Formula, Case, Method, Remark, Isotropic ²⁷Al hyperfine coupling a [MHz], Axial ²⁷Al hyperfine coupling b (A∥ = a + 2b) [MHz]
wurtzite AlN, "vacant N site next to H in an interstitial position (Va(N)–Hᵢ), charge +1, spin 1/2, about C1 symmetry, nucleus: Al with 4 N at 1.88 to 1.90 Å, 3.02 Å from the atom with the most spin", HSE06, this charge is never the stable one; the isotropic part lacks core polarization, 15.4, 1.06
theta-Al₂O₃, "vacant O site (Va(O)), charge +1, spin 1/2, on the O site with 3 Al at a mean 1.83 Å, about Cs symmetry, nucleus: Al with 3 O at 1.74 to 1.77 Å, with the most spin", r2SCAN on HSE06 geometries, this charge is never the stable one; the isotropic part lacks core polarization, 463, 27.8